DFT results

Q: What does LAK on r2SCAN geometries give for an O atom (bonded to 1 In, 1 Ga and 1 Zn; 3.62 Å from the defect) at an O vacancy holding one H (charge -1; as H on metal; the missing O was bonded to 1 In, 1 Ga and 1 Zn; nearest metals Ga at 1.4 Å, In at 1.7 Å, Zn at 2.2 Å, Zn at 3.3 Å and In at 3.5 Å) in a-InGaZnO4 (remark: such values missed their lab check; a learned potential made the glass; metals trap two of the electrons, and in HSE06 such forms are almost never as stable as charge +1)?
A: The C_Q (e²qQ/h) of ¹⁷O is 4.22 MHz.